band alignment (HSE06, as a correction to r²SCAN+rVV10) run on CuAlTeS (space group No. 9), (010)-oriented surface finished: HSE06 limiting barrier height for carriers from CdTe = 0.18 eV, hybrid-functional (HSE06) hole barrier ΔEv from CdTe for the most stable surface = 0.18 eV, conduction-band discontinuity with respect to CdTe (HSE06 hybrid functional, lowest-energy surface) = 0.76 eV
band alignment (HSE06, as a correction to r²SCAN+rVV10) run on RbAu(SeO4)2 (space group No. 12), (10-1)-oriented surface finished: HSE06 limiting barrier height for carriers from CdTe = -1.71 eV, hybrid-functional (HSE06) hole barrier ΔEv from CdTe for the most stable surface = 3.25 eV, conduction-band discontinuity with respect to CdTe (HSE06 hybrid functional, lowest-energy surface) = -1.71 eV